Calculated properties

- Fr2KCrH6 (Fm-3m, cubic): r2SCAN shifted to the HSE06 gap refractive index at long wavelengths 1.80, electronic permittivity 3.23, refractive index at 589 nm 1.84, Abbe number 28, onset of direct absorption at 1 per μm 4.91 eV, calculated onset above band gap 0.27 eV
- Li2SrRu2O7 (I4/mmm, tetragonal): r2SCAN meta-GGA Neel temperature 298 K, mean field temperature 539 K, Curie Weiss temperature -585 K, magnon bandwidth 124 meV, fastest magnon speed 46 km/s, slowest magnon speed 0.25 km/s
- PtCu5 (C2/m, monoclinic): r2SCAN meta-GGA mean Bader basin volume (Pt) 17.7 Å³, mean Bader basin volume (Cu) 11.1 Å³
- Ca6Sn2Ge (P-62m, hexagonal): r2SCAN meta-GGA energy above hull 34 meV/atom, cohesive energy 3.26 eV/atom, density 3.30 g/cm³, formation energy with spin-orbit coupling -0.719 eV/atom